DFT-r2SCAN predicts that orthorhombic Ta3Nb2Au in Cmmm has a mean nearest-neighbour (NN) distance of tantalum for a coordination number of 8 of 2.847 angstrom.
DFT-r2SCAN predicts that orthorhombic Nb6TaMo in Cmcm has a mean nearest-neighbour (NN) distance of tantalum for a coordination number of 8 of 2.855 angstrom.
DFT-r2SCAN predicts that monoclinic Ta2Nb2Ru in C2/m has a mean nearest-neighbour (NN) distance of tantalum for a coordination number of 8 of 2.823 angstrom.
DFT-r2SCAN gives orthorhombic W5Ta3Mo in Imm2 a mean nearest-neighbour (NN) distance of tantalum for a coordination number of 8 of 2.797 angstrom.